First-principles data

According to GGA-PBEsol, a W interstitial defect in 4H-silicon carbide (neutral defect in the 4H polytype) (remark: from a small supercell, whose images affect the defect strongly; the force constants are rough) has a W self-force constant along the softest principal axis of 26.4 eV/Å², an on-site force constant of W along the intermediate principal axis of 50.3 eV/Å² and a largest eigenvalue of the on-site force-constant matrix of W of 50.3 eV/Å².